DFT results

Calculations on monoclinic InAl₂GaAs₃Sb (Cm) with PET-OMAD-S (machine-learned potential) yield a formation enthalpy of -0.26 eV per atom.

With LDA, we obtain for orthorhombic Ti₂Ni₂GeSi (Pmn2₁) a formation enthalpy of -0.85 eV per atom.

With LDA, we obtain for hexagonal MgMn₆Sn₃Ge₃ (P6̄m2) (remark: doubtful: it includes the strain energy of another functional's geometry) a formation enthalpy of 0.08 eV per atom.

Calculations on orthorhombic NaAlAsI (Fmmm) with LDA (remark: doubtful: it includes the strain energy of another functional's geometry) yield a formation enthalpy of -0.58 eV per atom.